Computed values

* orthorhombic Y<sub>2</sub>RhB<sub>6</sub> (Pbam, no. 55): DFT (r2SCAN) field gradient Vzz (Rh) -3.21 ×10²¹ V/m², field gradient's asymmetry (Rh) 0.29
* monoclinic SrPbCdO<sub>2</sub>Cl<sub>2</sub> (Cm, no. 8): r2SCAN shifted to the HSE06 gap onset of direct absorption at 1 per μm 4.01 eV, calculated onset above band gap 0.02 eV, onset of direct absorption at 10 per μm 4.83 eV, direct absorption at 589 nm 0.00 per μm, efficiency of an ideal solar cell 0.5 μm thick by direct absorption 0.0 %
* orthorhombic Mo<sub>12</sub>Ga<sub>2</sub>AlSi (Pmmm, no. 47): DFT (r2SCAN) absorption of a small sphere in water (400 to 700 nm) 8.9 μm²/μm³, absorption of a small sphere in water (700 to 1350 nm) 3.4 μm²/μm³
* orthorhombic BaPdPu<sub>2</sub>S<sub>4</sub> (Cmcm, no. 63): DFT (r2SCAN) mean Bader basin volume (Ba) 26.2 Å³, mean Bader basin volume (Pd) 19.6 Å³, mean Bader basin volume (Pu) 20.4 Å³, mean Bader basin volume (S) 26.8 Å³
* CrTiF5 (C2/m): r2SCAN+U density 3.20 g/cm³
* La3PTe2 (C2/c): r2SCAN+rVV10 colour CIELAB (L*) 53, colour CIELAB (a*) -7, colour CIELAB (b*) -8, colour CIELAB (C*) 11
* tetragonal Na(O<sub>2</sub>)<sub>2</sub> (P4/mbm, no. 127): r2SCAN shifted to the HSE06 gap refractive index at 589 nm (across c) 2.38, refractive index at 589 nm (along c) 1.85
* tetragonal Ca<sub>6</sub>ZnAl (I4/mmm, no. 139): DFT (r2SCAN) mean Bader basin volume (Ca) 28.5 Å³, mean Bader basin volume (Zn) 46.3 Å³, mean Bader basin volume (Al) 53.4 Å³